r2SCAN-L gives Sb2SSeTe [P2_1/m, No. 11] (remark: doubtful: it includes the strain energy of another functional's geometry) a ΔH_f of -0.2 eV per atom. MACE-MPA-0 (machine-learned potential) predicts that Ti3Cr5 [Im-3m, No. 229] has a ΔH_f of 0.1 eV per atom. optB86b-vdW gives WAlN2 [P3m1, No. 156] (remark: doubtful: it includes the strain energy of another functional's geometry) a ΔH_f of -0.9 eV per atom. r2SCAN-L gives V4MoRh5 [P4/mmm] (remark: doubtful: it includes the strain energy of another functional's geometry) a ΔH_f of -0.3 eV per atom. DFT-HSE06 predicts that Ba8SbAs3H4 [I4mm, No. 107] has a ΔH_f of -1.0 eV per atom. DFT-PBEsol predicts that Zr3Mn3Ir3SiGe2 [Imm2, No. 44] has a ΔH_f of -0.5 eV per atom. PET-OMat-S (machine-learned potential) gives Ta7NbC8 [R-3m] a ΔH_f of -0.6 eV per atom. SOGGA gives Sr4Bi2S [I4/mmm] a ΔH_f of -1.2 eV per atom. DFT-r2SCAN predicts that Sn3SiSe6O2 [C222, No. 21] has a ΔH_f of -0.5 eV per atom. DFT-HSE06 predicts that LaSnO2Br [Fmm2] has a ΔH_f of -2.4 eV per atom. rev-vdW-DF2 gives Pb2CdI6 [P-31m, No. 162] a ΔH_f of -0.9 eV per atom. optPBE-vdW gives an ultrathin sheet of TaMoSe4 [Pm, No. 6] (1L nanosheet) (remark: doubtful: it includes the strain energy of another functional's geometry) a ΔH_f of -0.6 eV per atom. DFT-r2SCAN gives YZnRhGe2 [I-4m2, No. 119] a ΔH_f of -0.7 eV per atom. OFR2 gives Zn7HgSe2Te4S2 [P1, No. 1] (remark: doubtful: it includes the strain energy of another functional's geometry) a ΔH_f of -0.6 eV per atom. AM05 predicts that Al2GaB3N6 [P31m] (remark: doubtful: it includes the strain energy of another functional's geometry) has a ΔH_f of -0.8 eV per atom. rVV10 gives VCrCl4I2 [C2/m, No. 12] (remark: not the ground state) a ΔH_f of -1.2 eV per atom. DFT (LDA) predicts that Mo2Ir3Si4 [Imm2] (remark: doubtful: it includes the strain energy of another functional's geometry) has a ΔH_f of -0.4 eV per atom. vdW-DF-cx predicts that wolframite-type ScTaO4 (remark: doubtful: it includes the strain energy of another functional's geometry) has a ΔH_f of -3.4 eV per atom. DFT (LDA) predicts that MoVS3Se [Pm, No. 6] (remark: doubtful: it includes the strain energy of another functional's geometry) has a ΔH_f of -1.0 eV per atom. DFT-PBEsol predicts that HfZr3Ir2Ga6 [R3m, No. 160] has a ΔH_f of -0.7 eV per atom. r2SCAN+SOC gives La2Pd4P3 [I-4m2, No. 119] (remark: doubtful: it includes the strain energy of another functional's geometry) a ΔH_f of -1.2 eV per atom. DFT-r2SCAN predicts that Mn5Si [P4/mmm, No. 123] (remark: doubtful: it relaxed to a cell whose proportions differ from the given one's by over 8%) has a ΔH_f of 0.1 eV per atom. DFT-r2SCAN gives Sr2CaMgCl8 [Immm] a ΔH_f of -2.6 eV per atom. DFT (LDA) predicts that Pb4Sn4S4TeSe3 [Cm, No. 8] (remark: doubtful: it includes the strain energy of another functional's geometry) has a ΔH_f of -0.5 eV per atom. DFT-HSE06 predicts that Ba4Au2S4BrCl [P2/m] (remark: doubtful: it includes the strain energy of another functional's geometry) has a ΔH_f of -1.7 eV per atom. PET-OMat-S (machine-learned potential) predicts that Mn5Fe2Ni3 [P4/mmm, No. 123] has a ΔH_f of 0.0 eV per atom. DFT-r2SCAN gives Ba2MnO3 [C2/c, No. 15] (remark: not the ground state) a ΔH_f of -2.5 eV per atom. BEEF-vdW predicts that Fe2NiTe2 [Ibam, No. 72] (remark: doubtful: it includes the strain energy of another functional's geometry) has a ΔH_f of 0.0 eV per atom. DFT-HSE06 gives PbHg3Se4 [I-42m, No. 121] a ΔH_f of -0.3 eV per atom. DFT-PBEsol predicts that Ru2PtNiAl4 [P4/mmm, No. 123] has a ΔH_f of -0.8 eV per atom. DFT-PBEsol gives LaHO2 [P2_1/m, No. 11] a ΔH_f of -2.7 eV per atom. PET-OMat-S (machine-learned potential) predicts that Y2Ag [P-62m, No. 189] has a ΔH_f of -0.2 eV per atom.